Calculated properties

At the r2SCAN meta-GGA level, Ca3Ag2Ga in P4/mmm shows a lowest Γ-point phonon frequency excluding acoustic modes (imaginary reported as negative) of 64.54 1/cm. According to HSE06 hybrid DFT, AuCuGa2O4 in P-6m2 has a lowest Γ-point phonon frequency excluding acoustic modes (imaginary reported as negative) of 50.56 1/cm. At the MACE-MPA-0 (machine-learned potential) level, Rb$_{2}$MoOBr$_{5}$ in I4mm, No. 107 (keeping the Cs$_{2}$MoOBr$_{5}$ lattice) shows a lowest Γ-point phonon frequency excluding acoustic modes (imaginary reported as negative) of -38.88 1/cm. According to DFT (PBEsol), RuGe$_{2}$ in C2/m, No. 12 (P = 15 GPa) has a lowest Γ-point phonon frequency excluding acoustic modes (imaginary reported as negative) of 138.3 1/cm.